Simulation summary

Formula; Space group; Case; Method; Surface formation energy [J m-2]
Cu5HgSn2Te4Se4; P-42m; (111) surface; r²SCAN; 0.4
BeSb2(111) surface; P4_12_12; -; r²SCAN; 0.6